First-principles data

* Ti2Pd3Cu intermetallic in P4mm: r²SCAN E_form -0.57 eV atom⁻¹
* cesium lead molybdenum fluoride (CsPb2MoF8) in P-1: r²SCAN+U E_form -2.68 eV atom⁻¹
* La2GeB2O8 in Pbcn: r²SCAN E_form -2.99 eV atom⁻¹
* BiIn2GaI6 in R3: r²SCAN+rVV10 E_form -0.42 eV atom⁻¹
* TaRuIrPt intermetallic in Pmmm: r²SCAN E_form -0.65 eV atom⁻¹
* C10H8CoN2S2 in C2/c: r²SCAN+rVV10 E_form 0.00 eV atom⁻¹
* CoRh2Pt intermetallic in P4/mmm: r²SCAN E_form -0.06 eV atom⁻¹
* ZrNiZn2 in Pmmn: r²SCAN E_form -0.35 eV atom⁻¹
* BaCu2Te2 in Pnma: r²SCAN+rVV10 E_form -0.87 eV atom⁻¹
* Ba7Pd5 in C2/m: r²SCAN E_form -0.48 eV atom⁻¹
* Ti2Mn3Co intermetallic in R-3m: r²SCAN E_form -0.19 eV atom⁻¹
* Hf2Ni3Cu2 intermetallic in C2/m: r²SCAN E_form -0.31 eV atom⁻¹
* Pt2Ag5 intermetallic in C2/m: r²SCAN E_form -0.01 eV atom⁻¹
* NbVMoFe intermetallic in F-43m: r²SCAN E_form -0.01 eV atom⁻¹
* Fe3Pd3Pt2 intermetallic in Pmmm: r²SCAN E_form -0.23 eV atom⁻¹
* Y3Pd2Ga in P4/mmm: r²SCAN E_form -0.81 eV atom⁻¹
* YPuTe2 in R-3m: r²SCAN+rVV10 E_form -1.53 eV atom⁻¹
* Ca2InMoO6 in P21/c: r²SCAN+U E_form -2.59 eV atom⁻¹
* Na2CuHgF6 in P21/c: r²SCAN+U E_form -2.24 eV atom⁻¹
* barium strontium rhodium oxide (Ba3SrRhO6) in R-3c: r²SCAN E_form -2.46 eV atom⁻¹
* AcBeBrF4 in C2/m: r²SCAN E_form -3.65 eV atom⁻¹
* dysprosium zirconium oxide (Dy4Zr3O12) in P-1: r²SCAN E_form -3.87 eV atom⁻¹
* strontium cerium silver selenide (SrCeAgSe3) in Cmcm: r²SCAN+rVV10 E_form -1.75 eV atom⁻¹
* ScZr2In intermetallic in P4/mmm: r²SCAN E_form -0.29 eV atom⁻¹